r²SCAN shifted to the HSE06 gap gives Al$_{2}$SrGe$_{2}$O$_{8}$ (C2/c) an absorption threshold for vertical transitions at α = 1 μm⁻¹ of 6.30 eV, a computed E$_{onset}$ − E$_{g}$ of 0.53 eV, an absorption threshold for vertical transitions at α = 10 μm⁻¹ of 6.94 eV, an optical absorption coefficient for vertical transitions at a wavelength of 589 nm of 0.00 per μm and an ideal solar cell efficiency for a 0.5 μm thick absorber with direct absorption only of 0.0 %. r²SCAN+rVV10 shifted to the HSE06 gap predicts that Ga$_{2}$Cs$_{4}$S$_{5}$ (P$\bar{1}$) has an absorption threshold for vertical transitions at α = 1 μm⁻¹ of 4.15 eV, a computed E$_{onset}$ − E$_{g}$ of 0.23 eV, an absorption threshold for vertical transitions at α = 10 μm⁻¹ of 4.60 eV, an optical absorption coefficient for vertical transitions at a wavelength of 589 nm of 0.00 per μm and an ideal solar cell efficiency for a 0.5 μm thick absorber with direct absorption only of 0.0 %. r²SCAN+U+rVV10 shifted to the HSE06 gap predicts that MnSn2Br6 (C2/m) has an absorption threshold for vertical transitions at α = 1 μm⁻¹ of 3.33 eV, a computed E$_{onset}$ − E$_{g}$ of 0.07 eV, an absorption threshold for vertical transitions at α = 10 μm⁻¹ of 3.92 eV, an optical absorption coefficient for vertical transitions at a wavelength of 589 nm of 0.00 per μm and an ideal solar cell efficiency for a 0.5 μm thick absorber with direct absorption only of 2.0 %. r²SCAN shifted to the HSE06 gap predicts that CeNaP$_{2}$S$_{6}$ (P$\bar{1}$) has an absorption threshold for vertical transitions at α = 1 μm⁻¹ of 3.63 eV, a computed E$_{onset}$ − E$_{g}$ of 0.04 eV, an absorption threshold for vertical transitions at α = 10 μm⁻¹ of 5.63 eV, an optical absorption coefficient for vertical transitions at a wavelength of 589 nm of 0.00 per μm and an ideal solar cell efficiency for a 0.5 μm thick absorber with direct absorption only of 0.3 %. r²SCAN shifted to the HSE06 gap+SOC gives PH$_{4}$I (P4/nmm) an absorption threshold for vertical transitions at α = 1 μm⁻¹ of 4.66 eV, a computed E$_{onset}$ − E$_{g}$ of 0.14 eV, an absorption threshold for vertical transitions at α = 10 μm⁻¹ of 4.92 eV, an optical absorption coefficient for vertical transitions at a wavelength of 589 nm of 0.00 per μm and an ideal solar cell efficiency for a 0.5 μm thick absorber with direct absorption only of 0.0 %. r²SCAN+rVV10 shifted to the HSE06 gap gives (H3O)F (Pnma) an absorption threshold for vertical transitions at α = 1 μm⁻¹ of 9.57 eV, a computed E$_{onset}$ − E$_{g}$ of 0.38 eV, an absorption threshold for vertical transitions at α = 10 μm⁻¹ of 9.95 eV, an optical absorption coefficient for vertical transitions at a wavelength of 589 nm of 0.00 per μm and an ideal solar cell efficiency for a 0.5 μm thick absorber with direct absorption only of 0.0 %. r²SCAN shifted to the HSE06 gap gives Ba3Br2F4 (I4/mmm) an absorption threshold for vertical transitions at α = 1 μm⁻¹ of 6.49 eV, a computed E$_{onset}$ − E$_{g}$ of 0.25 eV, an absorption threshold for vertical transitions at α = 10 μm⁻¹ of 7.09 eV, an optical absorption coefficient for vertical transitions at a wavelength of 589 nm of 0.00 per μm and an ideal solar cell efficiency for a 0.5 μm thick absorber with direct absorption only of 0.0 %. r²SCAN+rVV10 shifted to the HSE06 gap gives 4H-PbI$_{2}$ (P6$_{3}$mc) an absorption threshold for vertical transitions at α = 1 μm⁻¹ of 3.27 eV, a computed E$_{onset}$ − E$_{g}$ of 0.33 eV, an absorption threshold for vertical transitions at α = 10 μm⁻¹ of 3.69 eV, an optical absorption coefficient for vertical transitions at a wavelength of 589 nm of 0.00 per μm and an ideal solar cell efficiency for a 0.5 μm thick absorber with direct absorption only of 3.0 %. r²SCAN+rVV10 shifted to the HSE06 gap gives C$_{12}$OBr$_{10}$ (P$\bar{1}$) an absorption threshold for vertical transitions at α = 1 μm⁻¹ of 3.85 eV, a computed E$_{onset}$ − E$_{g}$ of 0.41 eV, an absorption threshold for vertical transitions at α = 10 μm⁻¹ of 4.47 eV, an optical absorption coefficient for vertical transitions at a wavelength of 589 nm of 0.00 per μm and an ideal solar cell efficiency for a 0.5 μm thick absorber with direct absorption only of 0.3 %. r²SCAN+U shifted to the HSE06 gap gives FeTaO4 (Cmmm) an absorption threshold for vertical transitions at α = 1 μm⁻¹ of 3.39 eV, a computed E$_{onset}$ − E$_{g}$ of 0.09 eV, an absorption threshold for vertical transitions at α = 10 μm⁻¹ of 4.08 eV, an optical absorption coefficient for vertical transitions at a wavelength of 589 nm of 0.00 per μm and an ideal solar cell efficiency for a 0.5 μm thick absorber with direct absorption only of 0.9 %. r²SCAN shifted to the HSE06 gap+SOC predicts that LiPbGaF6 (P312) has an absorption threshold for vertical transitions at α = 1 μm⁻¹ of 5.83 eV, a computed E$_{onset}$ − E$_{g}$ of 0.03 eV, an absorption threshold for vertical transitions at α = 10 μm⁻¹ of 6.16 eV, an optical absorption coefficient for vertical transitions at a wavelength of 589 nm of 0.00 per μm and an ideal solar cell efficiency for a 0.5 μm thick absorber with direct absorption only of 0.0 %. r²SCAN+rVV10 shifted to the HSE06 gap gives YPS$_{4}$ (P$\bar{1}$) an absorption threshold for vertical transitions at α = 1 μm⁻¹ of 3.49 eV, a computed E$_{onset}$ − E$_{g}$ of 0.44 eV, an absorption threshold for vertical transitions at α = 10 μm⁻¹ of 4.08 eV, an optical absorption coefficient for vertical transitions at a wavelength of 589 nm of 0.00 per μm and an ideal solar cell efficiency for a 0.5 μm thick absorber with direct absorption only of 1.9 %. r²SCAN+rVV10 shifted to the HSE06 gap predicts that InCs$_{3}$Br$_{6}$ (P4$_{2}$/m) has an absorption threshold for vertical transitions at α = 1 μm⁻¹ of 4.03 eV, a computed E$_{onset}$ − E$_{g}$ of 0.20 eV, an absorption threshold for vertical transitions at α = 10 μm⁻¹ of 4.48 eV, an optical absorption coefficient for vertical transitions at a wavelength of 589 nm of 0.00 per μm and an ideal solar cell efficiency for a 0.5 μm thick absorber with direct absorption only of 0.0 %. r²SCAN+rVV10 shifted to the HSE06 gap gives NaLiInBr3 (P21/m) an absorption threshold for vertical transitions at α = 1 μm⁻¹ of 3.83 eV, a computed E$_{onset}$ − E$_{g}$ of 0.08 eV, an absorption threshold for vertical transitions at α = 10 μm⁻¹ of 4.39 eV, an optical absorption coefficient for vertical transitions at a wavelength of 589 nm of 0.00 per μm and an ideal solar cell efficiency for a 0.5 μm thick absorber with direct absorption only of 0.2 %. r²SCAN+rVV10 shifted to the HSE06 gap gives BiICl$_{4}$ (C2/c) an absorption threshold for vertical transitions at α = 1 μm⁻¹ of 3.36 eV, a computed E$_{onset}$ − E$_{g}$ of 0.20 eV, an absorption threshold for vertical transitions at α = 10 μm⁻¹ of 3.67 eV, an optical absorption coefficient for vertical transitions at a wavelength of 589 nm of 0.00 per μm and an ideal solar cell efficiency for a 0.5 μm thick absorber with direct absorption only of 1.9 %. r²SCAN shifted to the HSE06 gap gives KNpO$_{5}$C (P6$_{3}$/mmc) an absorption threshold for vertical transitions at α = 1 μm⁻¹ of 4.65 eV, a computed E$_{onset}$ − E$_{g}$ of 0.64 eV, an absorption threshold for vertical transitions at α = 10 μm⁻¹ of 7.74 eV, an optical absorption coefficient for vertical transitions at a wavelength of 589 nm of 0.00 per μm and an ideal solar cell efficiency for a 0.5 μm thick absorber with direct absorption only of 0.0 %. r²SCAN shifted to the HSE06 gap predicts that ordered Sr$_{0.75}$Ca$_{0.25}$HfO$_{3}$ (Pm) has an absorption threshold for vertical transitions at α = 1 μm⁻¹ of 6.04 eV, a computed E$_{onset}$ − E$_{g}$ of 0.14 eV, an absorption threshold for vertical transitions at α = 10 μm⁻¹ of 6.37 eV, an optical absorption coefficient for vertical transitions at a wavelength of 589 nm of 0.00 per μm and an ideal solar cell efficiency for a 0.5 μm thick absorber with direct absorption only of 0.0 %. r²SCAN shifted to the HSE06 gap gives Ba$_{2}$SnO$_{8}$H$_{8}$ (P2$_{1}$/c) an absorption threshold for vertical transitions at α = 1 μm⁻¹ of 5.79 eV, a computed E$_{onset}$ − E$_{g}$ of 0.15 eV, an absorption threshold for vertical transitions at α = 10 μm⁻¹ of 6.87 eV, an optical absorption coefficient for vertical transitions at a wavelength of 589 nm of 0.00 per μm and an ideal solar cell efficiency for a 0.5 μm thick absorber with direct absorption only of 0.0 %. r²SCAN+U shifted to the HSE06 gap gives KCrPO$_{4}$F (Pna2$_{1}$) an absorption threshold for vertical transitions at α = 1 μm⁻¹ of 4.75 eV, a computed E$_{onset}$ − E$_{g}$ of 0.28 eV, an absorption threshold for vertical transitions at α = 10 μm⁻¹ of 6.39 eV, an optical absorption coefficient for vertical transitions at a wavelength of 589 nm of 0.00 per μm and an ideal solar cell efficiency for a 0.5 μm thick absorber with direct absorption only of 0.0 %. r²SCAN+rVV10 shifted to the HSE06 gap gives SnIn$_{2}$CaBr$_{6}$ (R3) an absorption threshold for vertical transitions at α = 1 μm⁻¹ of 3.65 eV, a computed E$_{onset}$ − E$_{g}$ of 0.18 eV, an absorption threshold for vertical transitions at α = 10 μm⁻¹ of 3.95 eV, an optical absorption coefficient for vertical transitions at a wavelength of 589 nm of 0.00 per μm and an ideal solar cell efficiency for a 0.5 μm thick absorber with direct absorption only of 0.9 %. r²SCAN shifted to the HSE06 gap predicts that α-BaZr(PO4)2 (C2/m) has an absorption threshold for vertical transitions at α = 1 μm⁻¹ of 6.24 eV, a computed E$_{onset}$ − E$_{g}$ of 0.08 eV, an absorption threshold for vertical transitions at α = 10 μm⁻¹ of 6.61 eV, an optical absorption coefficient for vertical transitions at a wavelength of 589 nm of 0.00 per μm and an ideal solar cell efficiency for a 0.5 μm thick absorber with direct absorption only of 0.0 %. r²SCAN+rVV10 shifted to the HSE06 gap gives MoO$_{2}$Cl$_{2}$·H$_{2}$O (Pmn2$_{1}$) an absorption threshold for vertical transitions at α = 1 μm⁻¹ of 3.50 eV, a computed E$_{onset}$ − E$_{g}$ of 0.02 eV, an absorption threshold for vertical transitions at α = 10 μm⁻¹ of 3.56 eV, an optical absorption coefficient for vertical transitions at a wavelength of 589 nm of 0.00 per μm and an ideal solar cell efficiency for a 0.5 μm thick absorber with direct absorption only of 1.2 %. r²SCAN shifted to the HSE06 gap predicts that La$_{2}$O$_{2}$Te (I4/mmm) has an absorption threshold for vertical transitions at α = 1 μm⁻¹ of 3.06 eV, a computed E$_{onset}$ − E$_{g}$ of 0.28 eV, an absorption threshold for vertical transitions at α = 10 μm⁻¹ of 3.18 eV, an optical absorption coefficient for vertical transitions at a wavelength of 589 nm of 0.00 per μm and an ideal solar cell efficiency for a 0.5 μm thick absorber with direct absorption only of 3.5 %. r²SCAN+rVV10 shifted to the HSE06 gap predicts that Ga2GeBr6Cl2 (P-3) has an absorption threshold for vertical transitions at α = 1 μm⁻¹ of 3.71 eV, a computed E$_{onset}$ − E$_{g}$ of 0.09 eV, an absorption threshold for vertical transitions at α = 10 μm⁻¹ of 3.98 eV, an optical absorption coefficient for vertical transitions at a wavelength of 589 nm of 0.00 per μm and an ideal solar cell efficiency for a 0.5 μm thick absorber with direct absorption only of 0.5 %.